Calculated properties

Formula & Space group & System & Method & E_f [eV per atom] \\
\hline
K3ScV2O8 & P-3m1 & - & r²SCAN & -2.80 \\
PdCu3Ga8 & Pm-3m & - & MS2 & -0.21 \\
Ba3SiI2 & Fddd & - & r²SCAN+rVV10 & -1.34 \\
Mn₃Dy₂Si₅ & P4/mnc & - & r²SCAN & -0.60 \\
MoTi₁₅ & P6̄m2 & - & r²SCAN & 0.06 \\
Ir₃RuO₈ & Immm & - & r²SCAN & -1.02 \\
SrMgZr7O16 & P1 & - & LDA & -3.66 \\
GdMg2Au & Cmcm & - & r²SCAN & -0.52 \\
Zn₇Mg₄₀BaN₃₂ & Imm2 & - & r²SCANh & -0.66 \\
HgCuSe₂ & I4̄2d & - & HSE06+D3 & -0.11 \\
In₈IrP₇F₄₈ & P1 & spin polarization neglected & r²SCAN & -2.54 \\
IrNi₂V & P4/mmm & - & GGA-PBEsol & -0.33 \\